- Np$_2$Pt$_2$Sn (P4/mbm): LDA total magnetic moment per atom 1.41 μB/atom
- Cs2RhF5 (P4/mmm): SevenNet-0 (machine-learned potential) Voigt–Reuss–Hill shear modulus 12.05 GPa, aggregate Young's modulus Y (VRH) 30.82 GPa, elastic constant C$_{11}$ 34.57 GPa, elastic constant C$_{12}$ 7.37 GPa, elastic constant C$_{13}$ 15.89 GPa, elastic constant C$_{33}$ 85.99 GPa
- CrGeO4 (P-421m), on the lattice of MoGeO4: HSE06 total magnetic moment per atom 0.33 μB/atom
- CoMn$_2$VO$_6$ (R3): SevenNet-0 (machine-learned potential) wavenumber of the lowest-lying optical phonon at the Brillouin zone centre (negative if imaginary) 102.1 cm-1
- ordered Cd$_{0.25}$Zn$_{0.75}$S$_{0.25}$Se$_{0.75}$ (Cm): PET-OMat-S (machine-learned potential) Voigt–Reuss–Hill shear modulus 24.67 GPa, aggregate Young's modulus Y (VRH) 64.33 GPa, ν$_H$ 0.304, longitudinal sound velocity v$_l$ (polycrystalline) 4.202 km/s, aggregate shear-wave velocity V$_S$ 2.229 km/s, elastic Debye temperature θ$_D$ 256.6 K
- Zr$_2$GeP$_3$ (P$\bar{4}$m2): r²SCAN formation energy per atom -0.98 eV/atom
- C$_6$H$_{14}$Fe$_2$N$_4$O$_4$Se$_2$ (P$\bar{1}$): HSE06+D3 V/N 11.2 Å^3/atom
- orthorhombic strontium stannate (Pnma), +3.6% shear strain between [001] and [010]: AM05 calculated E$_{gap}$ 2.04 eV; vs experimental value: unstrained SrSnO3 (Pnma): band gap 4.16 eV
- PbSnGePAs (P1): PET-MAD-S 1.6 (machine-learned potential) formation energy per atom 0.03 eV/atom
- VFeCoAg (Pmmm): r²SCAN (remark: doubtful: it relaxed to a cell whose proportions differ from the given one's by over 8%) V/N 13.6 Å^3/atom
- C$_{14}$H$_{12}$N$_2$S$_4$ (P$\bar{1}$): LDA (remark: doubtful: it includes the strain energy of another functional's geometry) formation energy per atom -0.04 eV/atom
- ZrNbSe3Te (Pm), -1.5% biaxial strain in the (001) plane: HSE12s calculated E$_{gap}$ 0.00 eV
- triclinic C₆H₁₂AgN₂O₈ (P1̄, no. 2), under biaxial strain of +2.4% in the (001) plane: r2SCAN+D3(BJ) maximum distance from N to its first-shell neighbors 1.351 Å, strain perpendicular to the (001) plane -2.788 %
- C$_{14}$H$_{22}$CuN$_4$ (P$\bar{1}$), at 0.5 GPa: SOGGA11 calculated E$_{gap}$ 0.83 eV
- CF$_5$NS$_2$ (P$\bar{1}$): HSE06+D3 maximum distance from C to its first-shell neighbors 1.215 Å
- K2TlNbO4 (I-42m): PBEsol (remark: without LO-TO splitting) top zone-centre optical mode 795 cm-1